Computed values

According to HSE06 on r2SCAN geometries, an O atom (bonded to 3 Ga; 2.90 Å from the defect) at an O vacancy (charge 0; the missing O was bonded to 1 Ga and 2 Zn; nearest metals Ga at 1.5 Å, Zn at 1.7 Å, Zn at 1.9 Å, Ga at 2.7 Å and Ga at 2.7 Å) in amorphous phase of InGaZnO4 (270 K/ps quench) (remark: such values missed their lab check; a learned potential made the glass; includes a lasting rearrangement of the glass) has a nuclear quadrupole coupling constant C_Q of ¹⁷O of 6.80 MHz.